DFT results

| crystal | symmetry | case | functional | result |
|---|---|---|---|---|
| CCdSSi(11-20) slab | P3m1 | 10.0-Å-thick slab | AM05 | calculated electronic band gap 0.81 eV |
| GeBiSbTe4 | R3m | neutral Te-on-Bi antisite, 28-atom cell, from the pure elements | rVV10 | formation enthalpy 1.13 eV |